{"compound": "c-silicon", "system": "Ge_Si-H_i pair, net spin 0 μB at charge +1 and 1 μB at charge 0", "method": "HISS", "remark": "one charge is never the lowest (negative U); such values missed their lab check", "emission linewidth at 0 K for electron capture by the +1 charge state [eV]": 0.07, "PL band width W(0 K) for hole capture by the 0 state [eV]": 0.10}
{"compound": "beta-silicon nitride", "system": "Ge_N, on the N site with 3 Si neighbours at a mean 1.74 Å, net spin 1 μB at charge -2 and 0 μB at charge -3", "method": "DD-r2SCAN", "remark": "it has rearranged away from the named sites; one charge is never the lowest (negative U); such values missed their lab check", "PL band width W(0 K) for hole capture by the -3 state [eV]": 0.81}
{"compound": "monoclinic HfO2", "space_group": "P21/c", "system": "interstitial Ti, net spin 1 μB at charge +1 and 0 μB at charge 0", "method": "HISS", "remark": "the spin is unsure; the host also self-traps holes; such values missed their lab check", "PL band width W(0 K) for hole capture by the 0 state [eV]": 0.48}
{"compound": "alpha-quartz silica", "space_group": "P3_221, No. 154", "system": "Os_Si, net spin 2 μB at charge -2 and 3 μB at charge -3", "method": "DFT-HSE06", "remark": "a lower electronic state was found; an unsure charge correction; such values missed their lab check", "PL band width W(0 K) for hole capture by the -3 state [eV]": 0.60}